Calculated properties

VMoN2 in P-3m1, No. 164 / DFT-PBE / DOS near E_F (about ±0.2 eV) 0.471 states/eV per atom / mean magnitude of the group velocity on the Fermi surface 4.896 10⁵ m/s
(11-20)-oriented PbSnSSe surface in R3m, No. 160, slab thickness = 4.2 Å / PBE0@PBE / ionisation energy 5.45 eV
B4PN3 in P-43m, No. 215 / SevenNet-l3i5 (machine-learned potential) / aggregate compressional wave velocity V_P 13.57 km/s / transverse acoustic velocity v_T in polycrystalline form 7.564 km/s / Debye temperature (elastic) 1308 K
TiSi2, (001)-oriented film, ca. 8 Å thick, outermost titanium exchanged for zirconium / DFT (LDA) / work function 3.69 eV
W3MoTe8 in Pm, No. 6, bismuth-for-tellurium substitution (site 6 of 8), x_Bi = 12.5% / r2SCAN+rVV10 / DOS near E_F (about ±0.4 eV) 0.333 states/eV per atom
(11-20)-oriented AgAl6 surface in R-3, No. 148, slab thickness = 11.3 Å / DFT-PBEsol / DOS near E_F (about ±0.2 eV) 0.405 states/eV per atom
(11-20)-oriented MgHgZnTe3 surface in P3m1, No. 156, slab thickness = 9.0 Å / HSE06@PBE / theoretical minimum direct band gap 2.197 eV
rhombohedral BaTiO3 in R3m, No. 160, iron-for-titanium substitution, biaxial ε_∥ = -3% on (0001), doping level 1/7 / DFT-PBEsol / substitution energy 6.32 eV
(010)-oriented MgZn2O3 surface in Imm2, No. 44, slab thickness = 9.8 Å / DFT-PBE / ionisation energy 6.09 eV
LiPd2Sn in Fm-3m, No. 225, neutral palladium monovacancy, supercell of 32 atoms / DFT-r2SCAN / mean radial displacement of the defect's first coordination shell (positive outward) -0.096 Å / greatest distance moved by any host atom 0.140 Å
Fe2B in I4/mcm, No. 140, neutral boron antisite on the iron site, in the iron-rich limit, using a cell of 24 atoms / DFT-r2SCAN (remark: doubtful: it includes the strain energy of another functional's geometry) / E_f 2.62 eV
CuSnO2 in P4mm, sheet, 2 layers / PBE+D3 (remark: doubtful) / work function 5.16 eV
alpha-PtO2 in P-3m1, sheet, 4 layers / rev-vdW-DF2 / E_vac − E_CBM 5.86 eV
Zr2Se2TeS, sheet / DFT-PBEsol (remark: doubtful: the cell and its end members may not have kept one structure) / ΔE_mix vs. isostructural 2D ZrSeTe and 2D ZrSeS 4.787 meV/atom
Ti2N2ClBr in Pmm2, sheet, 2 layers / PBE+D3(BJ) / theoretical bandgap energy 0.20 eV
TaNbP2 in Imm2, No. 44, neutral native phosphorus interstitial, pure-element reservoirs, 32-atom supercell / DFT-r2SCAN / E_f 3.73 eV
NaLiTaNbO6 in R3 / DFT-PBEsol / directional harmonic mean hole mass ⟨1/m_h*⟩⁻¹ 2.608 m_0 / isotropic shear modulus μ (Hill approximation) 70.27 GPa / modulus of elasticity (Hill average) 175.7 GPa / C11 212.3 GPa / C12 54.94 GPa / C13 73.35 GPa
TiO2-II, neutral titanium monovacancy, supercell of 24 atoms / DFT-r2SCAN / cell spin magnetic moment 4 μB / largest atomic spin magnetic moment 0.716 μB
Li2F in P-3m1, No. 164 / DFT-PBEsol / DOS near E_F (about ±0.2 eV) 0.135 states/eV per atom
(001)-oriented Au6Ag surface in C2/m, No. 12, slab thickness = 6.4 Å / DFT-PBEsol / mean distance to the closest neighbouring atom 2.745 Å / film thickness (nucleus to nucleus) 5.066 Å / shortest interatomic distance d_min 2.702 Å
W7Mo in P-4m2, No. 115 / DFT (LDA) / DOS near E_F (about ±0.4 eV) 0.477 states/eV per atom
bcc Fe in Im-3m, (001) surface, 14.2 Å film / DFT-PBEsol / magnetization M 2.41 Bohr magnetons per atom
SnGeO4 in P-42_1m, No. 113, aluminum-for-tin substitution, 1 in every 4 substituted / DFT-PBEsol (remark: doubtful) / substitution energy -1.57 eV
(110)-oriented TaCo2Al surface in P4/mmm, No. 123, slab thickness = 5.9 Å / DFT-PBEsol / surface energy 2.53 J/m^2